Calculated properties

Pt₃Cd (Pmma, no. 51)
functional: PBE
ρ: 17.64 g cm⁻³
energy relative to competing phases: 19 meV per atom
cohesive energy (E_coh): 4.51 eV per atom
DOS at E_F: 0.94 per eV per atom

Ti5(CN2)N5 (Pmmm)
functional: r2SCAN
ρ: 3.73 g cm⁻³
energy relative to competing phases: 178 meV per atom
cohesive energy (E_coh): 6.28 eV per atom
DOS at E_F: 0.24 per eV per atom

Ag6TlPo4 (I4/mmm)
functional: r2SCAN
formation energy per atom: -0.01 eV per atom

In₂Ga₂Sn₅S₁₆ (P-3m1, no. 164)
functional: HSE06+D3
formation energy per atom: -0.60 eV per atom